{"compound": "BiInO4", "space_group": "P2/c", "system": "(11-1) surface", "method": "r2SCAN+rVV10", "surface energy γ [J/m^2]": 1.4}
{"compound": "MnAu", "space_group": "P4/mmm", "system": "(101) surface", "method": "DFT (r2SCAN)", "surface energy γ [J/m^2]": 1.2}
{"compound": "Hg3Te2S", "space_group": "P3m1", "system": "(10-10) surface", "method": "r2SCAN+rVV10", "surface energy γ [J/m^2]": 0.2}
{"compound": "triclinic Ba(C6H4O2N)(NO3)", "space_group": "P-1", "system": "(0 1 0) surface", "method": "r2SCAN+rVV10", "surface energy γ [J/m^2]": 0.2}
{"compound": "HfPtGa", "space_group": "P-62c", "system": "(11-22) surface", "method": "DFT (r2SCAN)", "surface energy γ [J/m^2]": 1.8}
{"compound": "orthorhombic ordered CuTe0.75S0.25(1 0 0) surface", "space_group": "Pmn2_1", "method": "r2SCAN+rVV10", "remark": "perhaps lowered by a distortion", "surface energy γ [J/m^2]": 0.5}
{"compound": "AsS2", "space_group": "P21", "system": "(12-1) surface", "method": "r2SCAN+rVV10", "surface energy γ [J/m^2]": 0.2}
{"compound": "monoclinic GeI2Cl2(1 1 0) surface", "space_group": "C2/c", "method": "r2SCAN+rVV10", "surface energy γ [J/m^2]": 0.1}